At the optB88-vdW//rev-vdW-DF2 level, the decomposition of surface-bound SiHI₃ to surface-bound SiI₃ and H on Si-terminated ZrSi₂(021) (c < a < b) (remark: not checked against measurements) shows a reaction energy for separately adsorbed reactants and products of -1.25 eV.